Calculated properties

freestanding (101)-oriented tetragonal HfO2 (P42/nmc) thin film with a thickness of 6 cation layers, indexed on a 3.6 × 3.6 × 5.2 Å cell, bare, doped with 2 N for O and 1 O vacancy per 45 Å² cell, dopants in the outermost cation layer by r²SCAN+rVV10 (remark: not checked against measurements; the doped film is only metastable) => solution energy (taking up NH3 and giving off H2O) 2.692 eV per N, change on doping in the vacuum-level step (face near the dopants minus far face) 0.30 eV